Calculated properties

Compound & Symmetry & Case & Method & Remark & Result \\
\hline
ordered Ga$_{0.25}$Al$_{0.75}$P & P$\bar{4}$3m & Fe$_{\mathrm{Al}}$ & r²SCAN, against HSE06's band edges & - & E$_A$ − E$_V$ 1.36 eV; deepest defect transition level, from the nearer of the VBM and CBM 0.95 eV; defect luminescence band maximum 1.26 eV; classical barrier for nonradiative carrier capture 3.99 eV \\
ordered ZnSnSb$_{1.5}$As$_{0.5}$ & C2 & Si$_{\mathrm{Sb}}$ & a hydrogen-like model (on r²SCAN+rVV10's band mass) & a hydrogen-like estimate & E$_A$ − E$_V$ 0.02 eV; deepest defect transition level, from the nearer of the VBM and CBM 0.02 eV \\
ordered CuIn$_{0.5}$Al$_{0.5}$Se$_{0.5}$S$_{1.5}$ & P1 & Ge$_{\mathrm{S}}$ & r²SCAN, against HSE06's band edges & - & E$_A$ − E$_V$ 1.31 eV; deepest defect transition level, from the nearer of the VBM and CBM 0.56 eV \\
ordered CdSn$_{0.5}$Si$_{0.5}$P$_2$ & I$\bar{4}$ & Lu$_{\mathrm{Sn}}$ & a hydrogen-like model (on r²SCAN's band mass) & a hydrogen-like estimate & E$_A$ − E$_V$ 0.03 eV; deepest defect transition level, from the nearer of the VBM and CBM 0.03 eV \\
ordered Cd$_{0.5}$Zn$_{0.5}$Te$_{0.25}$Se$_{0.75}$ & C2 & Cu$_{\mathrm{Cd}}$ & r²SCAN+rVV10, against HSE06's band edges & - & E$_A$ − E$_V$ 0.87 eV; deepest defect transition level, from the nearer of the VBM and CBM 0.87 eV; defect luminescence band maximum 0.73 eV; classical barrier for nonradiative carrier capture 0.77 eV \\
α-Ge$_3$N$_4$ & - & Sc$_{\mathrm{Ge}}$ & r²SCAN, against HSE06's band edges & - & E$_A$ − E$_V$ 0.73 eV; deepest defect transition level, from the nearer of the VBM and CBM 0.73 eV; defect luminescence band maximum 2.36 eV; classical barrier for nonradiative carrier capture 1.98 eV \\
ZrO2 & Pca21 & Lu on Zr's site & r²SCAN, against HSE06's band edges & - & E$_A$ − E$_V$ 0.79 eV; deepest defect transition level, from the nearer of the VBM and CBM 0.79 eV \\
SrSbSe2F & P4/nmm & interstitial P & a hydrogen-like model (on r²SCAN+rVV10's band mass) & a hydrogen-like estimate & E$_A$ − E$_V$ 0.00 eV; deepest defect transition level, from the nearer of the VBM and CBM 0.00 eV \\
SnO & Pmn21 & Na on Sn's site & a hydrogen-like model (on r²SCAN+rVV10's band mass) & a hydrogen-like estimate & E$_A$ − E$_V$ 0.07 eV; deepest defect transition level, from the nearer of the VBM and CBM 0.07 eV \\
ordered Mg$_{0.8}$Cd$_{0.2}$Te & P3m1 & N$_{\mathrm{Te}}$ & r²SCAN+rVV10, against HSE06's band edges & with a trapped carrier that spread in a larger cell & E$_A$ − E$_V$ 0.32 eV; deepest defect transition level, from the nearer of the VBM and CBM 0.32 eV \\
Bi$_2$BrO$_4$Sm & P4/mmm & Se$_{\mathrm{Br}}$ & r²SCAN, against HSE06's band edges & 4f levels left out & E$_A$ − E$_V$ 1.10 eV; deepest defect transition level, from the nearer of the VBM and CBM 1.10 eV \\
Al2GeTe & I-42d & Mg on Al's site & r²SCAN+rVV10, against HSE06's band edges & - & E$_A$ − E$_V$ 0.28 eV; deepest defect transition level, from the nearer of the VBM and CBM 0.28 eV \\
barium lanthanum oxide (BaLa$_2$O$_4$) & Fd$\bar{3}$m & Ca$_{\mathrm{La}}$ & r²SCAN, against HSE06's band edges & - & E$_A$ − E$_V$ 0.82 eV; deepest defect transition level, from the nearer of the VBM and CBM 0.82 eV \\
BeZnGe2As4 & I-42m & Mn on Ge's site & r²SCAN, against HSE06's band edges & - & E$_A$ − E$_V$ 0.27 eV; deepest defect transition level, from the nearer of the VBM and CBM 0.19 eV \\
CuBe2GaS4 & I-42m & P on S's site & r²SCAN, against HSE06's band edges & - & E$_A$ − E$_V$ 1.21 eV; deepest defect transition level, from the nearer of the VBM and CBM 1.21 eV \\
W3MoSe8 & P-6m2 & As on Se's site & a hydrogen-like model (on r²SCAN+rVV10's band mass) & a hydrogen-like estimate & E$_A$ − E$_V$ 0.10 eV; deepest defect transition level, from the nearer of the VBM and CBM 0.10 eV \\
SSb$_2$Se$_2$ & R$\bar{3}$m & Cd$_{\mathrm{Sb}}$ & a hydrogen-like model (on r²SCAN+rVV10's band mass) & a hydrogen-like estimate & E$_A$ − E$_V$ 0.00 eV; deepest defect transition level, from the nearer of the VBM and CBM 0.00 eV \\
wolframite-type ScTaO4 & P2/c & Mg on Sc's site & r²SCAN, against HSE06's band edges & - & E$_A$ − E$_V$ 1.03 eV \\
As$_3$Ba$_3$OTa & Pnma & Sn$_{\mathrm{Ta}}$ & r²SCAN+rVV10, against HSE06's band edges & - & E$_A$ − E$_V$ 0.17 eV; deepest defect transition level, from the nearer of the VBM and CBM 0.17 eV \\
barium gallium antimonide (BaGa$_2$Sb$_2$) & Pnma & N$_{\mathrm{i}}$ & r²SCAN+rVV10, against HSE06's band edges & - & E$_A$ − E$_V$ 0.06 eV; deepest defect transition level, from the nearer of the VBM and CBM 0.06 eV \\
GeMg$_2$O$_4$ & Pnma & Ga$_{\mathrm{Ge}}$ & r²SCAN, against HSE06's band edges & - & E$_A$ − E$_V$ 2.03 eV; deepest defect transition level, from the nearer of the VBM and CBM 2.03 eV \\
indium aluminum arsenide (InAl$_2$As$_3$) & Cc & Cd$_{\mathrm{In}}$ & a hydrogen-like model (on r²SCAN+rVV10's band mass) & a hydrogen-like estimate & E$_A$ − E$_V$ 0.04 eV; deepest defect transition level, from the nearer of the VBM and CBM 0.04 eV \\
ordered Mg$_{0.5}$Zn$_{0.5}$Te & P$\bar{4}$m2 & Na$_{\mathrm{Mg}}$ & r²SCAN+rVV10, against HSE06's band edges & - & E$_A$ − E$_V$ 0.49 eV; deepest defect transition level, from the nearer of the VBM and CBM 0.49 eV \\
luzonite-type In$_{0.75}$Ga$_{0.25}$As & P$\bar{4}$3m & Si$_{\mathrm{As}}$ & a hydrogen-like model (on r²SCAN+rVV10's band mass) & a hydrogen-like estimate & E$_A$ − E$_V$ 0.03 eV; deepest defect transition level, from the nearer of the VBM and CBM 0.03 eV \\
Ag$_6$GeO$_8$S & I4$_1$/amd & Fe$_{\mathrm{Ge}}$ & r²SCAN, against HSE06's band edges & - & E$_A$ − E$_V$ 0.70 eV; deepest defect transition level, from the nearer of the VBM and CBM 0.08 eV \\
3R-MoSe$_2$ & R3m & N$_{\mathrm{Se}}$ & r²SCAN+rVV10, against HSE06's band edges & - & E$_A$ − E$_V$ 0.26 eV; deepest defect transition level, from the nearer of the VBM and CBM 0.26 eV \\
cubic O$_8$Ti$_3$Zn$_2$ & - & In$_{\mathrm{Ti}}$ & r²SCAN, against HSE06's band edges & - & E$_A$ − E$_V$ 1.00 eV; deepest defect transition level, from the nearer of the VBM and CBM 1.00 eV; defect luminescence band maximum 2.31 eV; classical barrier for nonradiative carrier capture 1.21 eV \\
Be2Ge2As3P & C2 & Mn on Ge's site & r²SCAN, against HSE06's band edges & - & E$_A$ − E$_V$ 0.25 eV; deepest defect transition level, from the nearer of the VBM and CBM 0.36 eV \\
β-Si3N4 & P63/m & Ga on Si's site & r²SCAN, against HSE06's band edges & - & E$_A$ − E$_V$ 0.90 eV; deepest defect transition level, from the nearer of the VBM and CBM 0.90 eV; defect luminescence band maximum 4.20 eV; classical barrier for nonradiative carrier capture 6.51 eV \\
barium yttrium oxide (Ba$_2$Y$_2$O$_5$) & C2/m & O$_{\mathrm{i}}$ & r²SCAN, against HSE06's band edges & - & E$_A$ − E$_V$ 1.97 eV; deepest defect transition level, from the nearer of the VBM and CBM 2.02 eV \\
ordered Ga$_{0.5}$Al$_{0.5}$Sb & R3m & Zn$_{\mathrm{Al}}$ & a hydrogen-like model (on r²SCAN's band mass) & a hydrogen-like estimate & E$_A$ − E$_V$ 0.03 eV; deepest defect transition level, from the nearer of the VBM and CBM 0.03 eV \\
Cd2SnSiAs4 & I-4 & Ag on Cd's site & r²SCAN+rVV10, against HSE06's band edges & - & E$_A$ − E$_V$ 0.35 eV; deepest defect transition level, from the nearer of the VBM and CBM 0.35 eV; defect luminescence band maximum 0.49 eV; classical barrier for nonradiative carrier capture 0.84 eV \\